Q: What does DFT-PBE give for monoclinic HfGeZrTiO₈ in P2 (remark: doubtful)?
A: The hole effective mass (harmonic mean over directions) is 3.035 m_e.

Task: estimate the DFT-PBE result for an orthorhombic Co₂CSe(100) slab in Pmn2₁ (slab thickness = 8.3 Å).
Answer: work function Φ 5.13 eV

Task: estimate the optB88-vdW result for the (10-10) surface of HfReSi in P-62m (12.0 Å film).
Answer: work function Φ 4.53 eV

Q: What does DFT-PBE give for a rhombohedral ZrHf(101̄0) slab in R3̄m (slab thickness = 4.6 Å)?
A: The work function Φ is 3.84 eV.

Q: What does DFT-PBEsol give for the (110) surface of HfZrN2 in P4/mmm (9.0 Å film)?
A: The mean NN distance is 2.199 Å, the geometric slab thickness excluding atomic radii is 6.942 Å and the shortest nearest-neighbor distance is 2.122 Å.

Q: What does DFT-r2SCAN give for a neutral Pt-on-Cu antisite (Pt_Cu) in L11 CuPt in R3̄m (32-atom host supercell)?
A: The avg. 1NN radial relaxation around the defect (+ outward, − inward) is 0.027 Å and the largest displacement of a host atom is 0.056 Å.

Q: What does DFT-r2SCAN give for the neutral N vacancy (V_N) (next to 2 Al and 4 Sc) in tetragonal AlScN₂ in P4/mmm (32-atom host supercell)?
A: The avg. 1NN radial relaxation around the defect (+ outward, − inward) is 0.056 Å and the largest displacement of a host atom is 0.123 Å.

Q: What does DFT-r2SCAN give for a rhombohedral ZnCdS₂(112̄0) slab in R3m (slab thickness = 7.9 Å)?
A: The surface energy γ is 0.42 J m⁻².

Q: What does AM05 give for the neutral Si vacancy (V_Si) in monoclinic SiGe₂N₄ in P2₁/m (28-atom simulation cell, with respect to the elemental phases) (remark: doubtful: it includes the strain energy of another functional's geometry)?
A: The formation energy is 11.41 eV.

Q: What does DFT-PBEsol give for an orthorhombic ScInN₂(010) slab in Pna2₁ (slab thickness = 3.5 Å)?
A: The calculated E_gap is 1.77 eV.

Q: What does rev-vdW-DF2 give for trigonal MoNbSe₃Te in P3m1 ((0001) biaxial strain ε∥ = +0.8%, ordered-cell indexing)?
A: The cell length a is 3.420 Å and the lattice parameter c is 13.24 Å.

Task: estimate the DFT-PBE result for the neutral Ta vacancy (V_Ta) in monoclinic Al₉NbTa₂ in C2/m (36-atom host supercell).
Answer: electronic density of states near the Fermi level (within about 0.4 eV) 0.194 states/eV per atom

Task: estimate the WC result for B replacing N (B_N) in tetragonal Zr₃CN₂ in I4/mmm (1 out of 10) (remark: doubtful: it includes the strain energy of another functional's geometry).
Answer: substitutional energy 3.07 eV

Task: estimate the DFT-PBEsol result for monoclinic In₄N₃Br₃ in Cm.
Answer: mean interatomic distance between bromine and its 2 nearest neighbouring atoms 2.806 Å

Q: What does DFT (LDA) give for the neutral Sn vacancy (V_Sn) (6-fold site) in rhombohedral Sn₄As₃ in R3̄m (28-atom supercell, Sn-rich conditions) (remark: doubtful: it includes the strain energy of another functional's geometry)?
A: The formation energy is 1.16 eV.

Q: What does MACE-MPA-0 (machine-learned potential) give for a neutral O interstitial in tetragonal BiOBr in P4/nmm (24-atom cell, from the pure elements) (remark: doubtful: it includes the strain energy of another functional's geometry)?
A: The formation energy is 0.73 eV.

Task: estimate the DFT-PBEsol result for Ta replacing Zr (Ta_Zr) in orthorhombic ZrHfO₄ in Pban (1 out of 4).
Answer: cell length a 5.045 Å, b lattice parameter 5.084 Å, lattice parameter c 5.069 Å, average distance from the dopant site to its 8 nearest neighbors 2.191 Å and atomic volume change ΔΩ/Ω0 -1.011 %

Q: What does PBE+D3(BJ) give for Sn replacing Ga (Sn_Ga) (site 3 of 3) in trigonal Ga₃InSe₄ in P3m1 (16.7% Sn doping)?
A: The cell length a is 3.852 Å, the lattice parameter c is 16.37 Å, the average distance from the dopant site to its 4 nearest neighbors is 2.743 Å and the atomic volume change ΔΩ/Ω0 is 2.313 %.

Task: estimate the DFT-r2SCAN result for a tetragonal NbP(110) slab in I4₁md (slab thickness = 3.5 Å) (remark: doubtful: it includes the strain energy of another functional's geometry).
Answer: surface energy γ 2.14 J m⁻²

Q: What does DFT-PBEsol give for a trigonal Sn₃Ge₂Si(112̄0) slab in P3m1 (d_slab = 4.3 Å, hydrogen termination)?
A: The CBM depth below vacuum is 3.37 eV.

Task: estimate the revPBE result for the (0001) surface of In in P63/mmc (13.8 Å film) (remark: doubtful: it includes the strain energy of another functional's geometry).
Answer: surface energy γ 0.29 J m⁻²
When In (I4/mmm) is measured, the mean surface energy is 0.674 J/m² (high temperature, near melting point).

Task: estimate the DFT (LDA) result for an orthorhombic WGeSi(100) slab in Cmcm (slab thickness = 6.9 Å).
Answer: work function Φ 4.60 eV

Task: estimate the PET-OMAD-S (machine-learned potential) result for InGaSbBi in R3m.
Answer: heat of formation 0.00 eV/atom

Q: What does DFT-r2SCAN give for a tetragonal SnGeO₄(100) slab in P4̄2₁m (slab thickness = 9.2 Å)?
A: The calculated E_gap is 2.20 eV.